Within HSE06 ΔSCF on r2SCAN+rVV10 geometries, a surface Mg atom (bonded to 5 O, and to I of the adsorbate; level with the adsorbate-free surface's top heavy atom; one of 2 alike) beside intact adsorbed SiH2I2 on clean (100) surface of MgO (adsorbed at a surface density of 0.71 × 10¹⁴ per cm²) (remark: its lab check passed, but had no case like this) is found to have a magnesium 2p3/2 core-electron binding energy shift (ΔCEBE) from the same level in the substrate of 0.74 eV.